optB88-vdW//rev-vdW-DF2 predicts that the elementary step CH2CHCH2* → CH2CHCH* + H* on RhAl(110) (Al/Rh termination, AlCl precoverage 5.9 nm⁻²) (lateral cell area: 1.01 nm²) (remark: the same calculation in rev-vdW-DF2 missed its lab check on clean surfaces' barriers; a lower path, on which other bonds change too, may exist; only an estimate, as no saddle converged) has a transition-state energy relative to that on the clean surface, both referenced to the gas phase of 1.58 eV.
rev-vdW-DF2 gives the band of the bend of OH bonded to Si (mixed with the Si-O stretch of OH bonded to Si; motion of the slab's own bonds; one mode per cell) at the reacting site before the step O-H* + Si(nPr)Cl3 → O-Si(nPr)Cl2* + HCl on α-cristobalite SiO2(101) with 4.9 single silanols per nm² (1.6 nm² cell) (remark: not checked against measurements) a per-cell infrared absorption intensity for light polarized normal to the surface of 11 km/mol.
RPBE//r²SCAN+rVV10 gives a restructured fluorinated hexagonal-La2O3(0001) slab with F, after HF adsorption at 5.0 per nm² (A = 1.20 nm² per surface cell) (remark: a rebuilt layer, which a real surface needn't reach) a shift of the vacuum level from the unmodified surface, relative to the potential deep in the slab of -0.53 eV.
DFT (r2SCAN) predicts that Cr on In's site in zinc-blende InP (F-43m) (net spin 2 μB at charge +1 and 3 μB at charge 0) (remark: may be a broken-symmetry spin state; such values missed their lab check) has a reorganization energy in charge state +1, from the optimized geometry of charge state 0 of 0.18 eV, a Huang–Rhys factor S for relaxation in charge state +1 from the geometry of charge state 0 of 10, an effective phonon energy at charge +1, +1/0 configuration coordinate of 15 meV, a reorganization energy in charge state 0, from the optimized geometry of charge state +1 of 0.19 eV, a Huang–Rhys factor S for relaxation in charge state 0 from the geometry of charge state +1 of 11 and an effective phonon energy at charge 0, +1/0 configuration coordinate of 16 meV.